According to r2SCAN on HSE06 geometries, Y on the Zr site (Y_Zr) in monoclinic ZrO2 [P2_1/c] (charge +1, spin 1, about C1 symmetry, nucleus: Y with 7 O at 2.17 to 2.37 Å, part of the defect, 2.37 Å from the atom with the most spin) (remark: a lower, rearranged state exists; the isotropic part lacks core polarization) has an isotropic hyperfine constant a of yttrium-89 of 2.70 MHz and a ⁸⁹Y uniaxial hyperfine constant (A∥ − a_iso)/2 of -0.23 MHz.
At the PBEsol on HSE06 geometries level, Li in an interstitial position next to Y on the Hf site (Li_i–Y_Hf) in monoclinic HfO2 (charge -1, spin 1/2, about C1 symmetry, nucleus: Y with 7 O at 2.16 to 2.33 Å, part of the defect, 3.51 Å from the atom with the most spin) (remark: hardly checked against measurements for such a metal; this charge is never the stable one; the isotropic part lacks core polarization) shows an isotropic hyperfine constant a of yttrium-89 of -0.16 MHz and a ⁸⁹Y uniaxial hyperfine constant (A∥ − a_iso)/2 of -0.09 MHz.
According to PBEsol on HSE06 geometries, Si on the Y site (Si_Y) in bixbyite Y2O3 (charge +2, spin 1/2, on the Y site with 6 O at a mean 2.28 Å, about C1 symmetry, nucleus: Y with 6 O at 2.21 to 2.53 Å, 2.34 Å from the atom with the most spin) (remark: the isotropic part lacks core polarization) has an isotropic hyperfine constant a of yttrium-89 of 4.28 MHz and a ⁸⁹Y uniaxial hyperfine constant (A∥ − a_iso)/2 of 0.09 MHz.